Relaxed structures from a DFT study of the reaction Zn(C2H5)2(g) → ZnC2H5* + C2H5* (dissociative adsorption; ZnC2H5 goes to the As atom and C2H5 to the Al atom) at two bonded surface atoms (bare Al and bare As) on clean AlAs(110)

They can include metastable forms, forms that only their symmetry keeps from distorting, and reference structures, such as a clean host or a free molecule. Many lattices were held, and may come from another functional. Learned potentials proposed many of the starting structures, and made any amorphous part.

A slab (30 Al, 30 As, 4 C, 22 H and 1 Zn atoms), relaxed in r2SCAN+rVV10 with the first 24 atoms held:
87
Lattice="12.0183 0 0 0 11.331 0 0 0 27.5" pbc="T T F"
H 0 0.912 6
H 4.006 0.912 6
H 8.012 0.912 6
H 2.003 3.366 6.041
H 6.009 3.366 6.041
H 10.015 3.366 6.041
H 0 6.578 6
H 4.006 6.578 6
H 8.012 6.578 6
H 2.003 9.031 6.041
H 6.009 9.031 6.041
H 10.015 9.031 6.041
Al 0 0 7.29
Al 4.006 0 7.29
Al 8.012 0 7.29
As 2.003 4.249 7.29
As 6.009 4.249 7.29
As 10.015 4.249 7.29
Al 0 5.665 7.29
Al 4.006 5.665 7.29
Al 8.012 5.665 7.29
As 2.003 9.915 7.29
As 6.009 9.915 7.29
As 10.015 9.915 7.29
Al 2.005 2.753 9.249
As -0.001 1.343 9.318
As 4.008 1.342 9.32
As 8.011 1.35 9.311
Al 6.008 2.763 9.267
Al 10.015 2.759 9.264
As 0 7.018 9.311
As 4.008 7.001 9.328
As 8.011 7.007 9.32
Al 2.012 8.422 9.265
Al 6.005 8.421 9.262
Al 10.01 8.423 9.261
As 2.007 4.179 11.25
As 6.009 4.156 11.294
As 10.013 4.159 11.295
Al 4.022 5.597 11.328
Al 8.006 5.588 11.301
Al 12.011 5.588 11.277
As 2.004 9.81 11.302
As 6.017 9.816 11.291
As 10.004 9.817 11.29
Al 4.011 11.237 11.289
Al 12.015 11.231 11.28
Al 8.008 11.253 11.279
Al 2.013 2.744 13.241
As 4.023 1.356 13.293
As 7.998 1.367 13.274
As 12.015 1.354 13.278
As 4.021 6.984 13.336
As 8.003 7.001 13.323
As 12.016 7.048 13.271
Al 6.005 2.82 13.386
Al 10.007 2.77 13.355
Al 2.05 8.432 13.38
Al 5.991 8.435 13.363
Al 9.994 8.445 13.364
Al 11.875 5.219 14.816
Al 4.015 10.829 14.837
Al 12.016 10.823 14.812
Al 8.012 10.854 14.822
Al 7.964 5.135 14.881
As 2.029 4.241 15.187
Al 4.16 5.607 15.388
As 5.995 3.968 15.521
As 9.985 3.963 15.523
As 1.999 9.686 15.504
As 6.023 9.677 15.496
As 10.011 9.678 15.496
Zn 1.978 2.624 16.858
C 3.974 6.545 17.11
H 3.125 7.239 17.059
H 4.861 7.18 17.246
H 4.011 0.358 17.514
H 1.519 0.437 18.017
C 2.164 1.292 18.246
H 2.919 4.982 18.223
C 3.824 5.6 18.305
C 3.618 0.845 18.417
H 4.673 4.914 18.39
H 4.287 1.681 18.638
H 3.722 0.114 19.227
H 1.784 1.731 19.175
H 3.745 6.138 19.256

A slab (30 Al, 30 As, 4 C, 22 H and 1 Zn atoms), relaxed in r2SCAN+rVV10 with the first 24 atoms held:
87
Lattice="12.0183 0 0 0 11.331 0 0 0 27.5" pbc="T T F"
H 0 0.912 6
H 4.006 0.912 6
H 8.012 0.912 6
H 2.003 3.366 6.041
H 6.009 3.366 6.041
H 10.015 3.366 6.041
H 0 6.578 6
H 4.006 6.578 6
H 8.012 6.578 6
H 2.003 9.031 6.041
H 6.009 9.031 6.041
H 10.015 9.031 6.041
Al 0 0 7.29
Al 4.006 0 7.29
Al 8.012 0 7.29
As 2.003 4.249 7.29
As 6.009 4.249 7.29
As 10.015 4.249 7.29
Al 0 5.665 7.29
Al 4.006 5.665 7.29
Al 8.012 5.665 7.29
As 2.003 9.915 7.29
As 6.009 9.915 7.29
As 10.015 9.915 7.29
As 4.006 1.345 9.316
As 8.014 1.349 9.312
As 12.017 1.349 9.313
Al 2.005 2.761 9.261
Al 6.008 2.761 9.262
Al 10.015 2.764 9.266
As 0 7.01 9.317
As 4.007 7.003 9.326
As 8.012 7.008 9.319
Al 2.006 8.42 9.262
Al 6.007 8.42 9.262
Al 10.015 8.42 9.261
As 2.005 4.162 11.285
As 6.009 4.161 11.286
As 10.017 4.16 11.3
Al 0.002 5.587 11.294
Al 4.008 5.589 11.315
Al 8.012 5.587 11.297
As 1.997 9.822 11.287
As 6.017 9.823 11.286
As 10.015 9.809 11.292
Al 4.007 11.238 11.28
Al 8.02 11.246 11.277
Al 12.011 11.244 11.277
As 0.002 1.35 13.277
As 4.006 1.343 13.276
As 8.015 1.358 13.273
Al 2.013 2.762 13.327
Al 5.999 2.764 13.331
As 0.009 7.026 13.301
As 4.011 7.047 13.293
As 8.005 7.023 13.307
Al 10.02 2.775 13.365
Al 10.015 8.439 13.371
Al 2.014 8.463 13.367
Al 6.004 8.467 13.368
Al 8.019 10.849 14.827
Al 12.016 10.84 14.834
Al 8.028 5.169 14.86
Al 12.009 5.182 14.861
Al 4.006 10.883 14.887
Al 4.013 5.48 15.143
As 2.02 4.027 15.398
As 5.995 4.023 15.404
As 10.022 3.987 15.515
As 2.003 9.684 15.508
As 6.015 9.698 15.5
As 10.014 9.673 15.503
H 3.571 7.132 16.488
H 3.125 1.254 17.005
H 4.906 1.283 16.97
C 3.969 6.308 17.12
H 6.078 6.864 17.09
Zn 3.975 4.159 17.31
C 4.027 1.313 17.63
H 3.137 6.23 17.839
C 5.255 6.775 17.804
H 4.054 0.408 18.249
H 5.136 7.755 18.275
C 4.023 2.594 18.465
H 5.575 6.069 18.577
H 3.152 2.615 19.128
H 4.916 2.641 19.096

A slab (30 Al, 30 As, 4 C, 22 H and 1 Zn atoms), relaxed in r2SCAN+rVV10 with the first 24 atoms held:
87
Lattice="12.0183 0 0 0 11.331 0 0 0 27.5" pbc="T T F"
H 0 0.912 6
H 4.006 0.912 6
H 8.012 0.912 6
H 2.003 3.366 6.041
H 6.009 3.366 6.041
H 10.015 3.366 6.041
H 0 6.578 6
H 4.006 6.578 6
H 8.012 6.578 6
H 2.003 9.031 6.041
H 6.009 9.031 6.041
H 10.015 9.031 6.041
Al 0 0 7.29
Al 4.006 0 7.29
Al 8.012 0 7.29
As 2.003 4.249 7.29
As 6.009 4.249 7.29
As 10.015 4.249 7.29
Al 0 5.665 7.29
Al 4.006 5.665 7.29
Al 8.012 5.665 7.29
As 2.003 9.915 7.29
As 6.009 9.915 7.29
As 10.015 9.915 7.29
Al 2.003 8.409 9.242
As 8.012 1.346 9.315
As 4.012 1.354 9.309
As 12.012 1.355 9.309
Al 2.003 2.76 9.263
Al 6.014 2.765 9.269
Al 10.01 2.765 9.269
As 4.009 7 9.324
As 8.012 7.002 9.326
As 12.016 7 9.325
Al 6.01 8.42 9.263
Al 10.014 8.42 9.263
As 2.003 9.864 11.226
As 2.003 4.14 11.293
As 6.011 4.137 11.311
As 10.013 4.137 11.311
Al 4.01 5.558 11.295
Al 8.012 5.57 11.302
Al 12.014 5.558 11.295
As 6.016 9.829 11.291
As 10.008 9.829 11.291
Al 4.022 11.265 11.281
Al 8.012 11.272 11.302
Al 12.002 11.265 11.28
Al 2.003 8.407 13.188
As 0.009 1.348 13.305
As 3.996 1.348 13.306
As 8.011 1.391 13.312
As 0.004 6.997 13.271
As 4.002 6.997 13.27
As 8.012 7.013 13.303
Al 5.999 8.42 13.337
Al 10.025 8.42 13.337
Al 2.002 2.805 13.386
Al 5.988 2.815 13.426
Al 10.035 2.815 13.426
Al 4.071 10.804 14.809
Al 11.952 10.805 14.808
Al 8.012 10.852 14.82
Al 8.012 5.17 14.885
Al 0.065 5.439 15.175
Al 3.94 5.439 15.174
As 2.002 9.635 15.362
As 2.003 4.008 15.476
As 5.966 4.08 15.517
As 10.058 4.079 15.517
As 6.039 9.636 15.501
As 9.985 9.637 15.501
Zn 2 7.185 16.271
H 4.796 7.04 16.421
H 11.22 7.035 16.427
C 0.111 6.772 17
C 3.889 6.774 16.997
H 4.054 5.779 17.444
H 11.969 5.779 17.451
H 0.287 8.803 17.829
H 3.714 8.801 17.835
C 0.116 7.781 18.175
C 3.887 7.778 18.177
H 4.853 7.762 18.69
H 11.171 7.766 18.693
H 0.888 7.535 18.909
H 3.119 7.528 18.912

A slab (30 Al, 30 As, 4 C, 22 H and 1 Zn atoms), relaxed in r2SCAN+rVV10 with the first 24 atoms held:
87
Lattice="12.0183 0 0 0 11.331 0 0 0 27.5" pbc="T T F"
H 0 0.912 6
H 4.006 0.912 6
H 8.012 0.912 6
H 2.003 3.366 6.041
H 6.009 3.366 6.041
H 10.015 3.366 6.041
H 0 6.578 6
H 4.006 6.578 6
H 8.012 6.578 6
H 2.003 9.031 6.041
H 6.009 9.031 6.041
H 10.015 9.031 6.041
Al 0 0 7.29
Al 4.006 0 7.29
Al 8.012 0 7.29
As 2.003 4.249 7.29
As 6.009 4.249 7.29
As 10.015 4.249 7.29
Al 0 5.665 7.29
Al 4.006 5.665 7.29
Al 8.012 5.665 7.29
As 2.003 9.915 7.29
As 6.009 9.915 7.29
As 10.015 9.915 7.29
As 4.006 1.337 9.32
As 8.013 1.346 9.318
As 12.017 1.346 9.318
Al 2.007 2.754 9.259
Al 6.005 2.754 9.26
Al 10.015 2.759 9.265
As 4.006 7.018 9.308
As 8.014 7.01 9.317
As 12.016 7.01 9.316
Al 1.999 8.428 9.266
Al 6.013 8.428 9.266
Al 10.015 8.428 9.267
As 10.015 4.147 11.303
As 2.005 4.157 11.285
As 6.007 4.156 11.288
Al 4.006 5.589 11.272
Al 8.014 5.578 11.286
Al 12.016 5.578 11.284
As 1.996 9.826 11.291
As 6.015 9.826 11.291
As 10.014 9.823 11.299
Al 4.006 11.242 11.298
Al 8.012 11.256 11.296
Al 12.016 11.255 11.296
As 4.006 7.073 13.242
As 4.006 1.307 13.3
As 0.006 1.352 13.314
As 8.006 1.354 13.314
Al 2.031 2.754 13.332
Al 5.981 2.754 13.337
As 0.008 7.026 13.277
As 8.001 7.025 13.28
Al 10.015 2.768 13.376
Al 10.014 8.439 13.369
Al 1.998 8.482 13.379
Al 6.013 8.484 13.381
Al 8.033 5.196 14.843
Al 11.993 5.198 14.84
Al 4.007 5.251 14.783
Al 0.011 10.808 14.853
Al 7.998 10.81 14.853
Al 4.003 11.039 15.173
As 2.022 4.051 15.445
As 5.987 4.048 15.454
As 10.015 4.001 15.522
As 2.004 9.653 15.511
As 6.005 9.657 15.513
As 10.013 9.656 15.5
H 3.058 1.222 16.328
H 4.927 1.249 16.319
C 3.997 1.142 16.895
Zn 3.973 3.105 17.416
H 4.04 10.491 17.899
H 4.115 5.542 18.031
C 4.015 0.233 18.123
C 3.9 4.64 18.618
H 1.729 4.87 18.639
H 3.13 0.409 18.738
H 4.891 0.448 18.74
H 4.724 4.549 19.336
C 2.563 4.782 19.343
H 2.353 3.918 19.98
H 2.538 5.671 19.984
